First-principles data

Within MACE-MPA-0 (machine-learned potential), TiTa2NbO8 (P-1) is found to have a θ_D^el of 468.0 K. Within MACE-MPA-0 (machine-learned potential), Pd3PtAl3Ge (R3) is found to have a θ_D^el of 330.0 K. Ti2Hf3SiC6 (P31m) was studied in PET-OMAD-S (machine-learned potential), where its θ_D^el equals 431.8 K. AlGa4As5 (Imm2) was studied in PET-OMAD-S (machine-learned potential), where its θ_D^el equals 318.4 K. Within PET-OMAD-S (machine-learned potential), BaPbGe2 (C2/m) is found to have a θ_D^el of 160.2 K. In5P4As (I-4m2) was studied in PBE, where its θ_D^el equals 277.5 K. Li6AsPO8 (Pm) was studied in r²SCAN, where its θ_D^el equals 596.9 K. Within PBEsol, Ca2SeS (P4/mmm) is found to have a θ_D^el of 388.0 K. Within PBE, NiZnSe2 (R-3m) is found to have a θ_D^el of 274.5 K. Within PET-OMAD-S (machine-learned potential), ZrGeSi4N8 (Pm) is found to have a θ_D^el of 575.6 K. Zr3CeO8 (Pm-3m) was studied in PBE, where its θ_D^el equals 557.3 K and its harmonic mean of the directional hole effective masses equals 1.584 m_e. Within PBEsol, Zn5S3SeTe (Imm2) is found to have a θ_D^el of 294.9 K.